{"compound": "hexagonal SnPt", "method": "WC", "DOS near EF (about ±0.4 eV) [states/eV per atom]": 0.392}
{"compound": "MoTiGeC₃", "space_group": "P3m1", "method": "GGA-PBEsol", "DOS near EF (about ±0.4 eV) [states/eV per atom]": 0.189}
{"compound": "GaAu₃", "space_group": "Pm-3m", "method": "HSE06 hybrid DFT", "DOS near EF (about ±0.4 eV) [states/eV per atom]": 0.296, "ω_max(Γ) of the simulation cell [cm^-1]": 157.9}
{"compound": "Nb2WZn", "space_group": "P4/mmm", "method": "optB88-vdW", "DOS near EF (about ±0.4 eV) [states/eV per atom]": 0.572}
{"compound": "NiCoLaAs₂", "space_group": "F222", "method": "r2SCAN meta-GGA", "remark": "doubtful: it relaxed to a cell whose proportions differ from the given one's by over 8%", "DOS near EF (about ±0.4 eV) [states/eV per atom]": 0.492, "spin polarization near the Fermi level [%]": -6.97, "largest single-site spin moment (m_max) [μB]": 1.399}
{"compound": "Nb₃Al (triniobium aluminide)", "space_group": "P4/mmm", "method": "HSE06 hybrid DFT", "DOS near EF (about ±0.4 eV) [states/eV per atom]": 0.518, "ω_max(Γ) of the simulation cell [cm^-1]": 316.1}
{"compound": "AgSc₂F₈", "space_group": "C2/m", "method": "optB88-vdW", "DOS near EF (about ±0.4 eV) [states/eV per atom]": 0.213}
{"compound": "Zn₆Au₂CuNb₃", "space_group": "Cmmm", "system": "-2.4% uniaxial strain along [010]", "method": "HISS+SOC", "DOS near EF (about ±0.4 eV) [states/eV per atom]": 0.302, "uniaxial stress (tension positive) [GPa]": -2.140}